Calculated properties

* H-covered Si(110), reaction GeH4(g) + H* → GeH3* + H2(g) (exchange with a surface group; the molecule's Ge atom gives one of its own H atoms to the leaving group, and takes the surface's) at a surface Si atom, 1.25 nm² cell: ωB97M-V//r2SCAN+rVV10 with a CCSD(T) cluster correction (remark: not checked against measurements) adsorption energy before reaction, E(adsorbed) − E(separated) -0.18 eV, energy of reaction between isolated reactants and isolated products -0.22 eV, energy of the adsorbed products relative to the separated reactants, before desorption -0.27 eV, energy needed to release the adsorbed product into the gas phase 0.05 eV
* initially bare monoclinic HfO2(-111), then modified (O replaced by 2 F: 5.3 per nm²), recoil ejection of HfF from the surface, kick along the outward normal to the group HfF as a whole, which has 3 Hf-O and 4 Hf-F bonds to the surface and whose Hf lies 1.86 Å below the highest atom, 1.31 nm² cell at 0 K, one trajectory after a recoil of 20.54 eV: r2SCAN molecular dynamics (remark: may be off, as the trajectory didn't conserve energy well) force pulling the HfF fragment back toward the surface at 13.13 fs 3.70 eV/Å, force pulling the HfF fragment back toward the surface at 23.66 fs 5.56 eV/Å, force pulling the HfF fragment back toward the surface at 37.04 fs 7.25 eV/Å, force pulling the HfF fragment back toward the surface at 51.36 fs 7.73 eV/Å, force pulling the HfF fragment back toward the surface at 68.49 fs 4.32 eV/Å, force pulling the HfF fragment back toward the surface at 88.5 fs 5.69 eV/Å
* the reaction SiClF2* → SiClF* + F* on Si-terminated TaSi2(10-12): r2SCAN+rVV10//rev-vdW-DF2 (remark: not checked against measurements) reaction energy with each species adsorbed separately 0.42 eV
* BuOH adsorbed on 4H-SiC(0001), with one OH on each top Si atom, intact molecule, surface coverage 1.02 nm^-2: r2SCAN+rVV10 (remark: an idealized termination) Q_Bader(adsorbate), net 0.03 e, vacuum level shift ΔE_vac due to adsorption -0.18 eV
* reaction Ni(CH2CHCH2)(Cp)* + H* → Ni(Cp)* + CH3CHCH2* on Si-terminated NiSi2(111): r2SCAN+rVV10//rev-vdW-DF2 (remark: this method puts whole depositions too far uphill) reaction energy with each species adsorbed separately -1.35 eV
* α-quartz SiO2, substitutional Zn impurity at the Si site, total spin moment of 1 μB in the +1 charge state and 0 μB in the 0 charge state, with a metastable structure in the +1 charge state: DFT (r2SCAN) (remark: it has rearranged away from the named sites; the same atoms are lower as another defect; the spin is unsure; from an extrapolated curve; such values missed their lab check) Franck–Condon shift dFC in charge state +1, from the geometry of charge state 0 0.81 eV
* Si40O70 model of amorphous SiOₓ with x = 1.75, reaction Si-O + H2O → Si-OH + H-O of one molecule with one Si-O bond, pre-reaction complex at a representative 1.62 Å Si–O bond, attacked Si coordinated by 4 O, leaving O by 2 Si at 125° to that bond: r2SCAN+rVV10 (remark: the glass is a bond-switching model) Si–O distance (attacked atom to leaving atom) 1.62 Å, interatomic distance from the attacked Si center to the O of the reacting molecule 3.87 Å, distance of the transferred hydrogen atom from the molecule's oxygen atom 0.97 Å, d(O_leaving–H_transferred) 3.58 Å
* Si-C cleavage by HF(aq) in Si(OH)3-CH2SiH3 (cluster model for SiC or SiCO), 4 extra explicit H2O, [etchant] = 1 M, dissociative mechanism: ωB97M-V/C-PCM//B3LYP-D4 (remark: this method missed its lab check) ΔG‡(25 °C, largest rise from reactants or any earlier minimum) 163.5 kJ/mol, log10 of the Eyring rate constant per bond (s⁻¹) at 25 °C and 1 M etchant -15.9
* Cu (space group No. 225), unsupported (111) film with a thickness of 0.41 nm, made, 2 monolayers: DFT (r2SCAN) relaxed interlayer distance between layers 1 and 2 from the top 2.057 Å
* Hf_Ga at the 180° (10-10) domain wall in wurtzite GaN, zigzag inversion domain wall IDB*, defect charge +1, one defect in every 99 Å² of wall plane: HSE06 on r2SCAN+rVV10 geometries (remark: not checked against measurements; uncorrected for its images' field, which can attract the wall) binding energy between defect and domain wall, Eb > 0 for attraction 0.080 eV, magnitude of the energy change of the defect from one domain to the other 0.000 eV
* Ge-Ge bond cleavage in GeHF2-GeH3 (a cluster model of germanium) by HF2⁻ in aqueous solution, 3 extra explicit H2O, [etchant] = 1 M, associative pathway: LC-ωPBE-D3(BJ)/SMD//B3LYP-D4 (remark: this method missed its lab check; the change with temperature is unreliable; B3LYP-D4 and ωB97M-V disagree, so the saddle may be misplaced; ωB97M-V's barriers for Ge and SiGe are far above those from measured etch rates) log10 of the Eyring rate constant per bond (s⁻¹) at 80 °C and 1 M etchant -11.5
* Zn-doped tetragonal (P42/nmc) ZrO2 with Zn on 3.12% of cation sites and compensating vacancies on 1.56% of O sites, coherent with the (111) plane of the polar phase at -2% biaxial strain, in its own most stable orientation, one SQS supercell (Zr31ZnO63): r2SCAN+rVV10 (remark: this method missed its lab check) mean static dielectric constant at fixed strain 43.6, static relative permittivity perpendicular to the film plane, strain held fixed, 4-fold axis inclined about 55° to the normal 57.5, lowest principal low-frequency permittivity at constant strain, electronic plus ionic 18.9, intermediate principal static dielectric constant (strain-clamped) 39.0, highest principal component of the static clamped-strain permittivity 72.8